Within HSE06, Au1 Ca1 Sn1 Zn2 (#107) (lattice parameters set to CaAuZn$_{2}$Ge values) is found to have a density of states within about 0.2 eV of the Fermi energy of 0.313 states/eV per atom.

Ga2 Pt1 Si1 Sr1 (#107) (lattice parameters set to SrPtAl$_{2}$Si values) was studied in HSE06, where its density of states within about 0.2 eV of the Fermi energy equals 0.307 states/eV per atom.

Ag1 Cu2 Pt1 (#65) was studied in r2SCAN, where its density of states within about 0.2 eV of the Fermi energy equals 0.282 states/eV per atom, its average electron speed at the Fermi level equals 7.981 10⁵ m/s, its Drude ħω_p (rms average over x, y and z) equals 6.432 eV and its ρ$_{0λ}$ averaged over transport directions equals 10.91 10⁻¹⁶ Ω m².

Ag2 Ge1 Li1 (#225) was studied in r²SCAN-L, where its density of states within about 0.2 eV of the Fermi energy equals 0.255 states/eV per atom and its average electron speed at the Fermi level equals 9.938 10⁵ m/s.

Within LDA, NiAs-type SnCu (#194) ([0001]–[11-20] shear strain: +3%) is found to have a density of states within about 0.2 eV of the Fermi energy of 0.322 states/eV per atom, an average electron speed at the Fermi level of 11.58 10⁵ m/s, an E(ε) − E(0) of 2.873 meV/atom and a σ$_{shear}$ of 1.763 GPa.

Cu2SiSe3 (Imm2) was studied in OFR2, where its density of states within about 0.2 eV of the Fermi energy equals 0.099 states/eV per atom.

Within PBEsol, InYSn2 (P4/mmm) is found to have a density of states within about 0.2 eV of the Fermi energy of 0.424 states/eV per atom, a Voigt–Reuss–Hill shear modulus of 23.01 GPa, a VRH Young's modulus of 61.73 GPa, a c$_{11}$ of 87.29 GPa, a c$_{12}$ of 53.29 GPa and a c$_{13}$ of 56.18 GPa.

RuIr3 (Pmmm) was studied in LDA, where its density of states within about 0.2 eV of the Fermi energy equals 0.956 states/eV per atom and its average electron speed at the Fermi level equals 5.407 10⁵ m/s.

Au3 Ni1 (#123) was studied in WC+SOC, where its density of states within about 0.2 eV of the Fermi energy equals 0.596 states/eV per atom and its average electron speed at the Fermi level equals 4.443 10⁵ m/s.

Within LDA, Ru1 Te1 Y2 (#166) is found to have a density of states within about 0.2 eV of the Fermi energy of 0.511 states/eV per atom.

Within LDA, Fe2 Mn1 Pt1 (#139) (remark: not the ground state) is found to have a density of states within about 0.2 eV of the Fermi energy of 1.341 states/eV per atom, an average electron speed at the Fermi level of 2.723 10⁵ m/s, a spin polarization around the Fermi energy of 10.07 % and a largest on-site spin moment of 2.749 μB.

Ta3Sn (Pm-3n) was studied in PBEsol, where its density of states within about 0.2 eV of the Fermi energy equals 1.213 states/eV per atom.

Within r2SCAN, Cu1 Sr2 (#225) (remark: doubtful: the average over energy may be far from the value at the Fermi level itself, and can even change the other way) is found to have a density of states within about 0.2 eV of the Fermi energy of 1.044 states/eV per atom.

Nb5 Ru1 (#123) (uniaxial [100] strain of -0.8%) was studied in mBEEF, where its density of states within about 0.2 eV of the Fermi energy equals 0.745 states/eV per atom, its E(ε) − E(0) equals 0.792 meV/atom and its applied uniaxial stress (σ > 0 for tension) equals -1.559 GPa.

Cu2 Mg1 Rh1 (#139) was studied in LDA, where its density of states within about 0.2 eV of the Fermi energy equals 0.517 states/eV per atom and its average electron speed at the Fermi level equals 4.520 10⁵ m/s.

Within LDA, Mn2 O6 Pb1 (#162) (remark: not the ground state) is found to have a density of states within about 0.2 eV of the Fermi energy of 0.380 states/eV per atom, a spin polarization around the Fermi energy of 69.47 % and a largest on-site spin moment of 2.266 μB.